WV2SiGe5 (P1)
functional: GGA-PBEsol
density of states N(E) averaged over approximately E_F ± 0.4 eV: 0.453 states/eV per atom
mixing enthalpy with respect to C222 V2WSi6 and C222 V2WGe6: 15.37 meV/atom

Al3MoTi4 (I4/mmm)
functional: HSE06 hybrid DFT
remark: doubtful: the average over energy may be far from the value at the Fermi level itself, and can even change the other way
density of states N(E) averaged over approximately E_F ± 0.4 eV: 0.585 states/eV per atom

Mg2Ir2Al (Immm), neutral Mg vacancy, 30-atom cell
functional: r2SCAN meta-GGA
density of states N(E) averaged over approximately E_F ± 0.4 eV: 0.412 states/eV per atom

In5NiPd6 (Immm)
functional: r2SCAN meta-GGA
density of states N(E) averaged over approximately E_F ± 0.4 eV: 0.495 states/eV per atom